DFT results

According to r²SCAN, zinc-site gallium in Mg1 S2 Zn1 (P-4m2, #115) (1 of 8 replaced) has a lattice constant a of 3.925 Å, a lattice constant c of 5.556 Å, a mean distance from the doped site to its 4 nearest neighbours of 2.496 Å and a change in volume per atom of 1.465 %.
In experiments on undoped In2 Te3 (α, F-43m), the band gap is 1.2 eV (0 K). At the r²SCAN level, tellurium-site antimony (3-fold site) in In2 Te3 (Cm, #8) (1 of 21 replaced) shows a calculated widest gap near the Fermi level of 0.708 eV and a calculated gap between filled and empty levels of 0.000 eV.
According to HSE12, Ni3 Pd2 Pt5 Ru2 (Imm2, #44) has a calculated band gap of 0.00 eV.
According to PBEsol+SOC, the (100) facet of Ca1 Co1 Ir1 Si2 (I-4m2, #119) (4.0 Å thick) has a work function of 4.24 eV.
According to GAM, the (110) facet of Co1 V8 (I4/mmm, #139) (12.3 Å thick) has a work function of 4.65 eV.
According to GGA-PBEsol, the (11-20) facet of F2 Ni1 Pt1 (R-3m, #166) (7.0 Å thick) has a net moment of 0.68 μB/atom.
According to HISS, the (110) facet of Ag1 Mg3 Sr4 (P4/mmm, #123) (11.4 Å thick) has a work function of 2.77 eV.
According to GGA-PBEsol, Ag3 Al4 In1 La2 (P-4m2, #115) has a density of states within about 0.4 eV of the Fermi level of 0.468 states/eV per atom.
At the r²SCAN level, a neutral sodium vacancy (site 1 of 2) in Cl6 Li1 Na2 Rh1 (R3, #146) (periodic cell with 30 atoms) shows a net spin moment of the cell of 1 μB and a largest spin moment on one atom of 0.360 μB.
According to r²SCAN, a neutral Cu-on-Zr antisite in Zr3Co2Cu3 (P31m) (24-atom cell, from the pure elements) has a defect formation energy of 1.72 eV.
According to r2SCAN-L, a neutral gold vacancy (14-fold site) in Au8 Ba1 Cu4 (C2/m, #12) (26-site supercell, all Δμ = 0 relative to the elemental phases) (remark: doubtful: it includes the strain energy of another functional's geometry) has a defect formation energy of 0.38 eV.
At the HSE level, a neutral antimony vacancy (site 5 of 5) in Al3 As1 Ga3 Sb5 (Pm, #6) (24-site supercell, all Δμ = 0 relative to the elemental phases) (remark: doubtful: it includes the strain energy of another functional's geometry) shows a defect formation energy of 3.64 eV.
At the HSE level, the (0001) surface of BaMo3Te3 (P63/m) (6.8 Å film) (remark: doubtful: it includes the strain energy of another functional's geometry) shows a surface energy of 0.78 J/m2.
According to PET-OMat-S (machine-learned potential), As1 Cl1 Cu2 (P3m1, #156) has a volume of 17.7 Å³/atom.
According to r²SCAN, a neutral arsenic vacancy (6-fold site) in As4 K7 Ta1 (Pmn21, #31) (periodic cell with 24 atoms) has a net spin moment of the cell of 1 μB and a largest spin moment on one atom of 0.192 μB.
According to rVV10, a neutral Te vacancy in NbTeBr3 (P2/c) (40-atom cell, from the pure elements) has a defect formation energy of 0.71 eV.
According to DFT-LDA, the (100) facet of K2 S3 (Cmc21, #36) (14.3 Å thick) has an ionization energy of 4.81 eV.
According to GGA-PBEsol, Ge substituting for Cu in Cu2CdSiS4 (Pmn21) (1 in 8) (remark: doubtful) has a substitution energy of 2.43 eV.
According to TASK, rubidium-site barium in Br4 Mn1 Rb2 (I4/mmm, #139) (1 of 8 replaced) has a calculated widest gap near the Fermi level of 4.505 eV and a calculated gap between filled and empty levels of 0.000 eV.
According to SCAN+rVV10, a neutral selenium vacancy in Sc3 Se1 (Pnma, #62) (supercell size: 32 atoms, chemical potential limit: Se-rich) (remark: doubtful: it includes the strain energy of another functional's geometry) has a defect formation energy of 4.50 eV.
According to r²SCAN, a neutral scandium vacancy (11-fold site) in Ge1 Sc6 Sn2 (P31m, #157) (periodic cell with 27 atoms) has a mean outward shift of the defect site's first shell of neighbours of -0.035 Å and a largest shift of a host atom of 0.234 Å.
According to HISS+SOC, the (110) facet of Li1 Rh1 Sn1 Zr1 (F-43m, #216) (9.0 Å thick) has an ionization energy of 3.24 eV.
At the GGA-PBEsol level, LaCeNi2Bi2 (P-4m2) (remark: doubtful) shows a net moment of 0.14 μB/atom.
According to optB88-vdW, neutral antisite magnesium on the gallium sublattice in Ga2 Mg1 Pd5 (I4/mmm, #139) (32-site supercell, all Δμ = 0 relative to the elemental phases) (remark: doubtful: it includes the strain energy of another functional's geometry) has a defect formation energy of -0.23 eV.
At the r2SCAN+D3(BJ) level, F12 Hg2 Mn1 Tc1 (C2/m, #12) shows a volume of 13.1 Å³/atom.
At the r²SCAN level, nickel-site palladium (site 5 of 5) in Fe3 Mn4 Ni5 (Cm, #8) (1 of 15 replaced) (remark: not the ground state) shows a lattice constant a of 8.306 Å, a lattice constant b of 3.662 Å, a lattice constant c of 10.37 Å, a mean distance from the doped site to its 12 nearest neighbours of 2.619 Å and a change in volume per atom of 1.315 %.
According to r²SCAN, Re3 S4 Ta1 Te4 (R3m, #160) has a lattice constant a of 7.097 Å and a lattice constant c of 18.44 Å.
At the r²SCAN level, nitrogen-site carbon in c-BN (1 of 27 replaced) shows a lattice constant a of 3.620 Å, a mean distance from the doped site to its 4 nearest neighbours of 1.577 Å and a change in volume per atom of 0.589 %.
According to DFT-LDA, MgFeIr2 (Fm-3m) has a density of states within about 0.2 eV of the Fermi level of 0.537 states/eV per atom, a mean Fermi velocity of 3.941 10⁵ m/s, a spin polarisation near the Fermi level of 63.35 % and a largest spin moment on one atom of 3.109 μB.
According to GGA-PBEsol, the (101) facet of Pt4 Sn1 (I4/m, #87) (10.2 Å thick) has a surface energy of 1.72 J/m2.
According to GGA-PBEsol, Co3 Ir1 Ni2 (P3m1, #156) (remark: without LO-TO splitting) has a top optical phonon of 309 cm-1.
According to HSE, a neutral titanium vacancy (15-fold site) in Ni7 Ti6 (R-3m, #166) (periodic cell with 52 atoms) has a density of states within about 0.4 eV of the Fermi level of 0.667 states/eV per atom.